DFT results

transition-state theory on HSE06-D3(BJ)//r²SCAN+rVV10 gives the reaction OH* + PhSH → SPh* + H2O (PhSH = benzenethiol) on methylated amorphous SiO2 (a model of SiOCH), with 2.8 Si-CH3 and 1.4 OH per nm² (1.45 nm² cell, gas at 10 Pa) (remark: not checked against measurements; one patch of a glass that a learned potential made; the slab may have a lower form) an Arrhenius activation energy for product desorption into the gas phase at 250 °C of 0.23 eV and a log10(k_des/s⁻¹) of the gaseous product at 250 °C of 12.1.
transition-state theory on rev-vdW-DF2//r²SCAN+rVV10 predicts that the reaction [C2H3O2]* + Mo(MeCp)(CO)2(NO) → [C2H3O2]Mo(MeCp)(CO)(NO)* + CO (Mo(MeCp)(CO)2(NO) = dicarbonyl(methylcyclopentadienyl)(nitrosyl)molybdenum) at a full inhibitor layer of acetic acid (bound by AcOH + OH* → C2H3O2* + H2O; 5.4 per nm²), less one molecule per cell, on amorphous Al2O3 with 7.2 OH per nm² (1.11 nm² cell, gas at 10 Pa) (remark: not checked against measurements; one patch of a glass that a learned potential made; the reference layer relaxed to a lower form; the slab has a lower form; with estimated vibrations) has an Arrhenius activation energy for product desorption into the gas phase at 250 °C of 0.09 eV and a log10(k_des/s⁻¹) of the gaseous product at 250 °C of 13.0.